First-principles data

| compound | system | method | remark | a_iso(¹¹⁵In) [MHz] | smallest-magnitude principal value of the ¹¹⁵In hyperfine tensor [MHz] | ¹¹⁵In HFCC (intermediate-magnitude principal component) [MHz] | principal value of A(¹¹⁵In) with the largest magnitude [MHz] |
|---|---|---|---|---|---|---|---|
| amorphous phase of InGaZnO4 (3 K/ps quench) | In atom (neighbours O at 2.13, 2.14, 2.21, 2.23 and 2.30 Å; nearest metal Zn at 2.90 Å; 2.03 Å from the defect) with the most spin in its sphere at an O vacancy (charge +1; the missing O was bonded to 2 In, 1 Ga and 1 Zn; nearest metals Zn at 1.8 Å, In at 2.0 Å, Ga at 2.1 Å, In at 3.1 Å and Ga at 3.6 Å) | LAK on r2SCAN geometries | not checked against measurements; a learned potential made the glass; it may ionize in a larger cell; the isotropic part lacks core polarization; this form is never the stable one in HSE06 | 2452 | 2371 | 2375 | 2611 |